A neutral nickel-on-palladium antisite (next to 2 Fe, 4 Ni and 6 Pd) in monoclinic NiPd2Fe [P2/m] (32-atom cell) was studied in DFT (PBEsol), where its mean outward displacement of first-shell atoms from the defect site equals -0.041 angstrom and its greatest distance moved by any host atom equals 0.054 angstrom.
Within r2SCAN meta-GGA, a neutral W vacancy (next to 9 Nb and 5 W) in Nb4W3 [P1] (35-atom cell) is found to have a mean outward displacement of first-shell atoms from the defect site of -0.024 angstrom and a greatest distance moved by any host atom of 0.093 angstrom.
Within r2SCAN meta-GGA, a neutral zirconium-site vacancy (site 2 of 3) in trigonal AlTa2Zr3C2 [P3m1] (32-atom cell) is found to have a mean outward displacement of first-shell atoms from the defect site of 0.108 angstrom and a greatest distance moved by any host atom of 0.108 angstrom.
A neutral antimony-on-aluminum antisite (next to 3 As and 1 Sb) in rhombohedral AlGaAsSb [R3m] (32-atom cell) was studied in r2SCAN meta-GGA, where its mean outward displacement of first-shell atoms from the defect site equals 0.208 angstrom and its greatest distance moved by any host atom equals 0.266 angstrom.
A neutral boron-on-iron antisite in tetragonal Al2FeB2 [P4/mbm] (40-atom cell) was studied in DFT (PBEsol), where its mean outward displacement of first-shell atoms from the defect site equals 0.027 angstrom and its greatest distance moved by any host atom equals 0.149 angstrom.
A neutral manganese-on-lithium antisite in cubic MnCu3LiSe4 [P-43m] (36-atom cell) was studied in DFT (PBEsol), where its mean outward displacement of first-shell atoms from the defect site equals -0.065 angstrom and its greatest distance moved by any host atom equals 0.065 angstrom.
Within r2SCAN meta-GGA, a neutral calcium-site vacancy (site 2 of 2) in monoclinic YCa2SrSe4 [P2/m] (32-atom cell) is found to have a mean outward displacement of first-shell atoms from the defect site of 0.023 angstrom and a greatest distance moved by any host atom of 0.087 angstrom.
Within r2SCAN meta-GGA, a neutral zirconium-site vacancy in tetragonal ZrHf3C4 [P4/mmm] (32-atom cell) is found to have a mean outward displacement of first-shell atoms from the defect site of 0.091 angstrom and a greatest distance moved by any host atom of 0.094 angstrom.